DFT results

LiBiSe2 (space group R-3m), (0001) surface / r²SCAN+rVV10 (remark: may be polar) / surface energy σ: 0.84 J m⁻²
GdNi$_{2}$O$_{4}$ (space group Fd-3m) / r²SCAN / volume per atom: 11.7 A^3/atom
Ba$_{3}$Zn$_{7}$O$_{10}$ (space group Cmc2$_{1}$) / DD-RSH-CAM with spin-orbit coupling / calculated band gap: 4.82 eV
Sr$_{2}$Zr$_{7}$O$_{16}$ (space group R-3) / r²SCAN (remark: without LO-TO splitting) / maximum zone-center phonon frequency (no LO-TO splitting): 774 cm-1
Li$_{2}$Cu$_{5}$Zn$_{5}$ (space group P3m1) / r²SCAN, from the optical spectrum / plasma frequency of the Drude term: 7.88 eV
(111) cubic BaRuO$_{3}$ surface / r²SCAN / work function: 3.60 eV
Y$_{2}$CS (space group P6$_{3}$/mmc), wavelength: 850, thickness: 600, diameter: 5, bias: 1.2, gap: HSE06, bands: hse06 / a photodiode's simulation (drift-diffusion, with HSE06's gap and carriers and r²SCAN's spectrum) / photodiode f$_{3dB}$: 36.80 GHz / quantum efficiency η at λ = 850 nm: 100 % / product of 3 dB bandwidth and QE: 36.77 GHz / saturation current density J$_{sat}$: 14746.5 A/cm²
Y$_{2}$PtTe$_{2}$ (space group R-3m) / r²SCAN / formation energy from the elements: -1.22 eV atom⁻¹